Calculations on the step Ru(OH)* + H* → Ru* + H₂O* on the Al/Ru-terminated RuAl(110) surface with RPBE//rev-vdW-DF2 (remark: this method puts whole depositions too far uphill) yield a reaction energy with each species adsorbed separately of 0.99 eV. With DD-PBE0 on HSE06 geometries, we obtain for the La-Y pair (La_{Zr}–Y_{Zr}) in monoclinic ZrO₂ (charge -1, spin 1/2, about C1 symmetry, nucleus: O with 3 Zr at 2.14 to 2.25 Å and 1 La at 2.42 Å, 4.44 Å from the atom with the most spin) (remark: this charge is never the stable one) an isotropic ¹⁷O HFCC of -3.15 MHz, a ¹⁷O anisotropic hfi parameter (A∥ − a)/2 of -2.14 MHz, an eQV_zz/h at the ¹⁷O nucleus of 0.89 MHz and a net unpaired spin inside the atomic Voronoi polyhedron of 0.012 electrons. Calculations on the reaction LaCl3(py)* + 3 H* (on O) → La vacancy holding 3 H + LaCl3(py)(g) (py = pyridine) at a top La atom (originally bonded to 6 O) on clean (0001)-oriented surface of La₂O₃ in the hexagonal phase (1.20 nm² cell) with ωB97M-V//r2SCAN+rVV10 (remark: not checked against measurements; a state may be metastable) yield a ΔE_des of the etch product of 4.71 eV. Calculations on the etch step (*Ge)(*Si)GeCl2 + Cl(g) → (*Ge)GeCl3 + *Si• (Cl• breaking the Ge-Si back bond, from the Ge side; once the site has reacted with 1 Cl2) on Si₀.₅Ge₀.₅(100)-2×1 capped with one Cl per dimer atom (at a site where one Ge atom starts bonded to Cl at 2.18, Cl at 2.27, Si at 2.44, Ge at 2.53 Å, 1.22 nm² cell) with r2SCAN+rVV10 (remark: includes the strain of a crowded layer; one random arrangement of the alloy; without the halogen atom's spin-orbit coupling) yield a change in zero-point energy on adsorption, before reaction of 0.01 eV. With rev-vdW-DF2 on r2SCAN+rVV10 geometries, we obtain for the reaction Si-N + CH3OH → Si-OCH3 + H-N of one molecule with one Si-N bond in SiBCN glass (H atomic fraction 8%, model stoichiometry Si₂₈B₂₄N₅₄C₈H₁₀) (at one 1.78 Å bond picked as typical, with the attacked Si bonded to 4 N, and the leaving N to 3 Si at angles of 111° and 122° to the bond) (remark: the same calculation in r2SCAN+rVV10 missed its lab check on reaction energies; the glass is a bond-switching model; this glass's gap and easiest reactions may be those of defects) a net reaction energy E_rxn (reference: molecule in vacuum and empty glass matrix, negative values favorable) of 0.71 eV. With r2SCAN, we obtain for germanium-doped cubic-phase SrTiO₃ (Pm-3m) (Ge on 3.7% of Ti sites, 6.2×10²⁰ Ge atoms per cm³) (periodic array of neutral dopants, at the undoped r2SCAN lattice, no spin-orbit coupling) (remark: not checked against measurements) a cell volume times rms matrix element of the dopant potential between conduction states separated by 0.54 Å⁻¹ and lying 0.04 eV from the band edge of 43 eV Å³. With r2SCAN, we obtain for diffusion of the interstitial N along the coincidence interface of tetragonal MoSi2(110) with Si-terminated 3C-SiC(111) (matched at 4:9 surface cells, rotated by 0.1°, SiC strained by -2% and -2.3%) (remark: this method missed its lab check; an idealized interface) a migration barrier Em, [1̄11] direction of 2.39 eV, an in-plane migration barrier perpendicular to [1̄11] of 3.01 eV, an excess migration barrier over bulk for the easiest direction of 1.43 eV and a migration barrier in the easiest direction minus the bulk's, plus the segregation energy of -3.53 eV. With LAK on r2SCAN geometries, we obtain for an O atom (bonded to 2 Ga and 1 Zn; 2.91 Å from the defect) at interstitial H (charge +1; as a hydroxyl; nearest metals Ga at 2.2 Å, Ga at 2.4 Å, Ga at 2.6 Å, Ga at 3.1 Å and Zn at 3.3 Å) in amorphous GaZnO_x (Ga/Zn = 2/1) (remark: such values missed their lab check; a learned potential made the glass) a C_Q (e²qQ/h) of ¹⁷O of 5.42 MHz. With rev-vdW-DF2, we obtain for Si₂H₆* → SiH₃SiH₂* + H* on Br-precovered, Si-terminated TaSi₂(101̄2) (7.9 Br/nm²) (1.53 nm² cell) (remark: this method missed its lab check on clean surfaces' barriers; the surface itself rearranges; an adsorbed state may be short-lived; the layer has a lower arrangement that the search missed; the saddle has no imaginary mode on a rigid slab; the layer rearranges into a higher form than its reference, and a lower one may exist; may include a further rebuilding of the surface; DFT didn't follow the whole path) a reverse activation barrier from the separately adsorbed products of 0.48 eV. With rev-vdW-DF2//r2SCAN+rVV10, we obtain for GaN(101̄0) terminated by one OH per top Ga and one H per top N, loaded with 2.0 HCl/nm² (0.99 nm² cell) a vacuum level offset between the modified and unmodified surfaces (modified minus unmodified), referenced to the bulk-like region of the slab of 0.39 eV. Calculations on the reaction Cu(Cp)* → Cu* + (Cp)* on Al/Cu-terminated θ-CuAl2(101) with RPBE//rev-vdW-DF2 (remark: the saddle has no imaginary mode on a rigid slab; the surface itself rearranges) yield an energy barrier for the surface reaction from the adsorbed initial state of 0.04 eV. Calculations on the reaction HCOOH* → CHOH* + O* on Ir(211) precovered with 1.6 hfac per nm² (1.82 nm² cell, hfac: hexafluoroacetylacetonate) with optB88-vdW//rev-vdW-DF2 (remark: not checked against measurements) yield a reaction energy with each species adsorbed separately of -0.05 eV. Calculations on the aqueous cleavage of the Sc-O bond of ScF2(H2O)-OSc(OH)2(H2O) (a cluster model of Sc2O3) by H2O2 (keeping its O-O bond) (3 further explicit waters, etchant at 1 mol/L, a path on which the metal first binds the new group) with ωB97M-V/SMD//B3LYP-D4 (remark: this method missed its lab check; the metal has fewer neighbors than in many solids, so may react far more easily than its film; the metal may hold too few waters; ωB97M-V's barriers on metals are below measured ones; forms with a further bridge, which can be much lower, were left out) yield a Gibbs energy of activation at 25 °C taken as the largest increase from the reactants or any preceding minimum of 49.6 kJ/mol and a decadic logarithm of the Eyring–Polanyi rate per bond in s⁻¹ at 25 °C with etchant at 1 mol dm⁻³ of 4.1. Calculations on the recoil ejection of SiF from the surface of clean Si(100)-p(2×2) buckled-dimer surface after addition of 5.1 F atoms per nm² (kick along the outward normal to the group SiF as a whole, which has 3 Si-Si bonds to the surface and whose Si lies 1.51 Å below the highest atom, 1.18 nm² cell at 0 K, one trajectory after a recoil of 8.243 eV) with r2SCAN molecular dynamics yield a potential energy change at 9.11 fs of 0.98 eV, a potential energy change at 19.12 fs of 2.89 eV, a potential energy change at 31.21 fs of 4.45 eV, a potential energy change at 46.28 fs of 5.14 eV, a potential energy change at 62.44 fs of 5.47 eV and a potential energy change at 83.3 fs of 5.95 eV. With harmonic transition-state theory on optB88-vdW//rev-vdW-DF2, we obtain for the reaction AlH2(CH2CHCH2)* → AlH2* + CH2CHCH2* on Al-terminated NiAl(100) (remark: the same calculation in rev-vdW-DF2 missed its lab check on barriers; the saddle has no imaginary mode on a rigid slab; the barrier may be too low, as DFT didn't follow the whole path) a base-10 logarithm of the forward reaction rate constant in s⁻¹ at 200 °C of 10.7, a base-10 logarithm of the forward reaction rate constant in s⁻¹ at 300 °C of 11.1, a base-10 logarithm of the forward reaction rate constant in s⁻¹ at 400 °C of 11.4, a log10 kb (s⁻¹ per site, unit coverages) at 300 °C of 5.8 and a common logarithm of the reaction probability per molecule striking the surface from the gas at 300 °C of 0.0. Calculations on a Ga atom (with a share of the trapped electrons; neighbours O at 1.89, 1.90 and 1.91 Å; nearest metal Zn at 2.59 Å; 1.6 Å from the defect) at an O vacancy with one H 2.5 Å away (charge -1; as H on metal; the missing O was bonded to 1 Ga and 3 Zn; the metals nearest to the vacant site are Ga at 1.6 Å, Zn at 1.6 Å, Zn at 1.7 Å, Zn at 2.5 Å and Ga at 3.2 Å) in amorphous GaZnO_x (Ga/Zn = 1/5) with r2SCAN (remark: such values missed their lab check; a learned potential made the glass; metals trap two of the electrons, and in HSE06 such forms are almost never as stable as charge +1) yield a ⁷¹Ga NMR quadrupolar coupling parameter C_Q of -19.4 MHz and a quadrupolar asymmetry parameter ηQ of 0.55. With vdW-DF2, we obtain for Ti(NMe2)4 adsorbed on clean Al(111) (coverage 0.91 per nm², intact) (remark: the same calculation in r2SCAN+rVV10 missed its lab check; partly dissociated, with a bond stretched by over 18%) an adsorption energy E_ads (negative = exothermic) of -0.73 eV. Calculations on NH₃* dissociation to NH₂* + H* on C₂H₅/Ru(0001) with 3.9 C₂H₅ species/nm² (1.02 nm² cell) with optB88-vdW//rev-vdW-DF2 (remark: the same calculation in rev-vdW-DF2 missed its lab check on clean surfaces' barriers) yield an energy barrier for the surface reaction from the adsorbed initial state of 1.22 eV, a reverse activation barrier from the separately adsorbed products of 1.43 eV, an ETS relative to the gas-phase reactant of 0.45 eV and an ETS(covered) − ETS(clean), both relative to the gas phase of 0.35 eV. Calculations on an O atom (bonded to 1 In and 2 Zn; 3.49 Å from the defect) at an O vacancy (charge +2; the missing O was bonded to 2 In and 2 Zn; nearest metals Zn at 2.2 Å, Zn at 2.7 Å, In at 2.8 Å, In at 3.0 Å and Zn at 3.1 Å) in amorphous InZnO_x (In/Zn = 1/2) with LAK on r2SCAN geometries (remark: such values missed their lab check; a learned potential made the glass) yield a C_Q (e²qQ/h) of ¹⁷O of 2.60 MHz. With PBEsol, we obtain for a single In adatom on bare wurtzite ZnO(10-10) (unreacted with the surface) (remark: the same calculation in r2SCAN+rVV10 missed its lab check) an atomic binding energy to the surface, referenced to the atom in vacuum (positive if bound) of 2.46 eV. Calculations on an O atom (bonded to 3 In; 1.79 Å from the defect) at interstitial H (charge +1; as a hydroxyl; nearest metals In at 2.4 Å, In at 2.6 Å, In at 2.7 Å, In at 2.8 Å and In at 3.1 Å) in amorphous In-Ga-Zn oxide (In:Ga:Zn = 10:1:1) with r2SCAN (remark: not checked against measurements; a learned potential made the glass; without the cell's charged background, about 0.2 eV higher per unit of positive charge; with the core hole its sign may differ) yield an initial-state oxygen 1s core-electron binding energy minus its mean value in the film without defects of -0.23 eV and an O 1s binding energy shift in the initial-state approximation, relative to the same atom without the defect of 0.17 eV. Calculations on heavily Zr-doped α-Ga₂O₃ (R-3c), [Zr] = 6.5×10²⁰ cm⁻³ (1.56% of Ga sites) (periodic array of neutral dopants, at the undoped r2SCAN lattice, no spin-orbit coupling) with TASK on r2SCAN geometries (remark: not checked against measurements) yield a Fermi velocity relative to that of the undoped band, corrected for supercell zone folding of 0.98, an unfolded spectral weight at the Fermi level of 98 %, a site-projected band weight on Zr (Fermi surface) of 0.5 % and a Fermi-surface band character from the original atom on the dopant site, before substitution of 0.9 %. Calculations on gaseous MnCl (name: manganese monochloride) with binary-encounter-Bethe (BEB) theory on G0W0 levels//ωB97X-D3(BJ) (remark: not checked against measurements) yield an electron-impact total ionization cross section (TICS) at 10 eV of 0.311 Å², an electron-impact total ionization cross section (TICS) at 12 eV of 0.811 Å², an electron-impact total ionization cross section (TICS) at 15 eV of 2.05 Å², an electron-impact total ionization cross section (TICS) at 20 eV of 3.81 Å², an electron-impact total ionization cross section (TICS) at 30 eV of 5.90 Å² and an electron-impact total ionization cross section (TICS) at 50 eV of 7.36 Å². With LAK on r2SCAN geometries, we obtain for an O atom (bonded to 3 In and 1 Zn; 3.22 Å from the defect) at an O vacancy (charge +2; the missing O was bonded to 3 In; nearest metals In at 2.4 Å, In at 2.5 Å, Zn at 2.8 Å, In at 3.2 Å and In at 3.4 Å) in amorphous In-Zn oxide (In:Zn = 2:1) (remark: such values missed their lab check; a learned potential made the glass) a C_Q (e²qQ/h) of ¹⁷O of -1.00 MHz. With transition-state theory on RPBE//r2SCAN+rVV10, we obtain for the reaction CH3(g) + H* → CH4(g) (abstraction by a radical) at a surface C atom on H-terminated (110) face of diamond (1.07 nm² cell) (remark: r2SCAN+rVV10 missed its lab check on barriers) a log10 of the reaction rate per free site in s⁻¹ from the gas at 1 Torr and 700 °C of 1.2, a log10 of the reaction rate per free site in s⁻¹ from the gas at 1 Torr and 900 °C of 1.8 and a log10 of the reaction rate per free site in s⁻¹ from the gas at 1 Torr and 1100 °C of 2.2. Calculations on a Ga-for-C substitution in 4H-SiC (space group P6₃mc, no. 186) (4H polytype, hexagonal (h) C site, neutral, 1 unpaired electron) with HSE06 (remark: rough, as its electronic state depends on the k-points) yield a d(Ga–Si) to the closest Si atom of 2.15 Å, a bond-stretching force constant k between Ga and its nearest Si neighbor of 16.7 eV/Å², an interatomic distance r_Ga–Si (2nd nearest Si) of 2.16 Å, a k_stretch(Ga–Si) for the 2nd closest Si atom to Ga of 14.1 eV/Å², a distance from Ga to each of its 3rd to 4th closest Si neighbors of 2.17 Å and a radial force constant per pair for the 3rd to 4th shortest Ga–Si distances of 13.1 eV/Å². With HSE06 on r2SCAN geometries, we obtain for an O atom (bonded to 3 Ga and 1 Zn at 1.91 to 2.08 Å) in In-Ga-Zn oxide (amorphous, 1:2:1 metal atomic ratio) (defect-free, quenched sample 5) (remark: such values missed their lab check; a learned potential made the glass) a C_Q (e²qQ/h) of ¹⁷O of -2.18 MHz. Calculations on Ti at an interstitial site in zincblende GaAs (space group F4̄3m, no. 216) (charge +1, spin 3/2, about Td symmetry, nucleus: Ga with 4 As at 2.45 to 2.46 Å, 8.39 Å from the atom with the most spin, mean of 24 alike) with PBEsol on HSE06 geometries (remark: the isotropic part lacks core polarization) yield a ⁶⁹Ga isotropic hyperfine coupling of 3.63 MHz and an anisotropic part (A∥ − a_iso)/2 of the ⁶⁹Ga hyperfine interaction of 0.13 MHz. With DD-r2SCAN, we obtain for a Co-for-Hf substitution in hafnon (HfSiO₄) (in its lowest form at each charge) (remark: not checked against measurements) a charge-state -2 relaxation volume, Fermi level pinned to the valence band edge of 2.9 Å3 and a relaxation volume at charge -2, Fermi level at the bottom of the conduction band of -4.9 Å3. With vdW-DF2, we obtain for OH adsorbed on bare ZrN(100) (coverage 0.73 per nm², intact) (remark: the same calculation in r2SCAN+rVV10 missed its lab check; the program warned about an electronic state) an adsorption energy E_ads (negative = exothermic) of -4.60 eV. With binary-encounter-Bethe (BEB) theory on G0W0 levels//ωB97X-D3(BJ), we obtain for gaseous PdS (name: palladium monosulfide) (remark: not checked against measurements) an electron-impact ionization rate constant (Maxwellian EEDF, Te = 2 eV) of 6.7e-16 m³/s, an electron-impact ionization rate constant (Maxwellian EEDF, Te = 3 eV) of 4.3e-15 m³/s, an electron-impact ionization rate constant (Maxwellian EEDF, Te = 5 eV) of 2.2e-14 m³/s and an electron-impact ionization rate constant (Maxwellian EEDF, Te = 10 eV) of 9.3e-14 m³/s. With LAK on r2SCAN+rVV10 geometries, we obtain for 2H-MoSe₂ (P63/mmc) substitutionally doped with bromine to 6.7×10²⁰ cm⁻³ (2.08% of the selenium sites) (bulk layered crystal, periodic array of neutral dopants, at the undoped r2SCAN+rVV10 lattice, no spin-orbit coupling) (remark: the same calculation in HSE06 missed its lab check) a Drude effective mass of the dopant-free host with as many conduction electrons, modelled with rigid bands of 0.682 m₀ and an unscreened plasma energy Ep for an equal density of conduction electrons in the frozen band structure of the undoped crystal of 1.17 eV.